Simulation summary

AlN, vacant Al site neighboring Y substituting for Al, total spin moment of 2 μB in the -1 charge state and 1 μB in the -2 charge state, with a metastable structure in the -2 charge state / r2SCAN / offset ΔQ of the potential energy curve minima for charge states -1 and -2: 1.18 amu^½ Å / largest atomic displacement between the -1 and -2 charge states: 0.18 angstrom
reaction Ti(N(CH3)2)2(C2H5)Cl* + H* → Ti(N(CH3)2)2Cl* + C2H6* on Al-terminated γ-TiAl(110) / rev-vdW-DF2 / titanium-carbon distance in the activated complex (bond being broken): 2.30 angstrom / C-H bond length in the transition state (forming bond): 1.58 angstrom / absolute value of the transition-state imaginary frequency, frozen slab: 975 cm⁻¹ / net atomic Bader charges summed over the adsorbate in the transition state: -1.56 e / zero-point energy correction to the forward activation energy: -0.05 eV
amorphous mixed oxide of indium, gallium and zinc in the atomic proportions 2:3:1, Zn atom (bonded to 4 O at 1.92 to 2.22 Å), undefected host, quenched structure no. 2 / HSE06 on r²SCAN geometries (remark: such values missed their lab check; a learned potential made the glass) / ⁶⁷Zn NQCC (C_Q): 33.4 MHz
gaseous AlF2I, 10 Pa in N2 carrier gas at 100 Pa / unimolecular rate theory on r²SCAN-D4//PBE0-D3(BJ) (remark: the same calculation in ωB97M-V missed its lab check on main-group rates) / log10 of the upper limit to the total single-step unimolecular decomposition rate in s⁻¹ at 100 °C: -32.1 / log10 of the upper limit to the total single-step unimolecular decomposition rate in s⁻¹ at 200 °C: -22.8 / log10 of the upper limit to the total single-step unimolecular decomposition rate in s⁻¹ at 300 °C: -16.8 / log10 of the upper limit to the total single-step unimolecular decomposition rate in s⁻¹ at 400 °C: -12.6
polar orthorhombic HfO2 (space group 29) with a cation-site Ce fraction of 18.8%, stress-free boundary conditions, one quasirandom Hf26Ce6O64 simulation cell, whole-cell polarization switching that swaps polar and spacer layers / LDA (remark: not checked against measurements) / ΔE between final and initial polarization states, E_final − E_initial, with dopants kept on their original sites: 1.9 meV per formula unit / ½ΔP on switching, c-axis component: 47.1 μC cm⁻²
anatase TiO2 (space group I41/amd), Y on Ti's site / DD-RSH-CAM (remark: this method missed its lab check on levels) / ZPL of the conduction-band-to-defect transition (initial charge state 0): 2.92 eV / Franck–Condon shift for electron capture at charge 0: 1.65 eV / ⟨ħω⟩ (e⁻ capture, initial q = 0): 58 meV / lower bound on the Huang–Rhys factor S for electron capture in charge state 0: 28.7 / classical barrier for electron capture by multiphonon emission at a center of charge 0: 0.24 eV / peak photon energy emitted if electron capture by the 0 charge state is radiative: 1.27 eV
Ga-Zn-O in the amorphous phase (Ga:Zn at. ratio 1:2), Zn atom (bonded to 5 O at 2.00 to 2.17 Å), undefected host, quenched structure no. 2 / HSE06 on r²SCAN geometries (remark: such values missed their lab check; a learned potential made the glass) / ⁶⁷Zn NQCC (C_Q): 26.4 MHz
splitting of chemisorbed AlH(CH3)2 into adsorbed Al(CH3)2 and a hydrogen adatom on Al-terminated RuAl(100) / harmonic transition-state theory on RPBE//rev-vdW-DF2 / log10 k_fwd (s⁻¹) at 200 °C: 3.8 / log10 k_fwd (s⁻¹) at 300 °C: 5.6 / log10 k_fwd (s⁻¹) at 400 °C: 6.8 / log10 of the site-normalized backward rate constant in s⁻¹ at unit coverages, 300 °C: 11.2 / log10 of the reactive uptake coefficient per gas-surface collision at T = 300 °C: -2.4
gas-phase reaction BH2(NHMe) → BH2 + NHMe / ωB97M-V//PBE0-D3(BJ) (remark: not checked against measurements) / bond dissociation energy at 298 K (as an enthalpy): 579.3 kJ/mol / reaction Gibbs free energy at 298 K and 1 bar: 528 kJ/mol / reaction Gibbs free energy at 500 K and 1 bar: 493 kJ/mol / reaction Gibbs free energy at 700 K and 1 bar: 458 kJ/mol
In-Zn-O in the amorphous phase (In:Zn at. ratio 1:2), O atom (bonded to 2 In and 2 Zn at 1.96 to 2.46 Å), undefected host, quenched structure no. 2 / LAK on r²SCAN geometries (remark: such values missed their lab check; a learned potential made the glass) / ¹⁷O quadrupolar coupling constant C_Q: 3.24 MHz
Li interstitial in a-Sc2O3, q = +1, ensemble mean over amorphous models, lowest-energy site in each / r2SCAN (remark: a learned potential made the glass) / Bader charge of Li: 0.89 e / net spin magnetization: 0 μB
pristine Mo(110), reaction MoO2(acac)2 → MoO(acac)2* + O* (MoO2(acac)2 = bis(acetylacetonato)dioxomolybdenum) at a full inhibitor layer of acetic acid (bound by AcOH → C2H3O* + O* + ½ H2; 3.9 per nm²), lateral cell area 1.54 nm², under 10 Pa of gas / transition-state theory on r²SCAN+rVV10 (remark: not checked against measurements; with estimated vibrations) / Arrhenius parameter Ea for the rate constant from the adsorbed state at 250 °C: 0.59 eV / log10 of the first-order pre-exponential factor for reaction of the adsorbed species in s⁻¹ at 250 °C: 13.1 / log10(k/s⁻¹) from the adsorbed state at 250 °C: 7.4 / log10 of the forward rate per site in s⁻¹ at 250 °C, ignoring the reverse reaction: 4.1
substitutional Ag at a site 3.9 Å below the Pd(100) surface / BEEF-vdW on rescaled rev-vdW-DF2 geometries (remark: the same calculation in rev-vdW-DF2 missed its lab check on pure metals) / substitution energy E_sub (Ag on the Pd site, elemental solid reference states): -0.06 eV
wurtzite AlN with Er on 41.7% of the cation sites, stress-free, one quasi-random Al28Er20N48 cell, single domain / PBEsol (remark: not checked against measurements) / elastic stiffness C11: 233 GPa / elastic stiffness C12: 126 GPa / elastic stiffness C13: 123 GPa / elastic stiffness C33: 184 GPa / elastic stiffness C44: 71 GPa
polar o-HfO2 with 6.25% of the cations replaced by Cd and 3.12% of the O sites left vacant as compensation, zero external stress, one Hf30Cd2O62 SQS supercell, one domain, index 1 for the long axis and 3 for the polar axis, pointing along P relative to fluorite / LDA (remark: not checked against measurements) / e33: -1.22 C m⁻² / e31: -0.92 C m⁻² / e32: -1.29 C m⁻² / e15: -0.06 C m⁻² / e24: 0.58 C m⁻²
Si, monovacancy neighboring a substitutional Al dopant, charge -1, spin 1, about D3d symmetry, nucleus: Si with 3 Si at 2.35 to 2.41 Å and 1 Al at 2.76 Å, with the most spin, mean of 6 alike / DD-PBE0 on HSE06 geometries (remark: the ground state is unsure; the isotropic part lacks core polarization) / ²⁹Si isotropic hyperfine coupling constant: -76.9 MHz / ²⁹Si dipolar hyperfine coupling T (A∥ = a_iso + 2T): -9.28 MHz